{"formula": "ZnAu2Sr2Si5", "sg": "Amm2, No. 38", "xc": "r2SCAN", "lowest q = 0 optical phonon frequency ν_opt (minus sign if imaginary) [cm⁻¹]": 69.95}
{"formula": "Zn2Au3CdMg2", "sg": "Immm, No. 71", "xc": "rev-vdW-DF2", "D(E) averaged from about 0.2 eV below to about 0.2 eV above EF [states/eV per atom]": 0.273}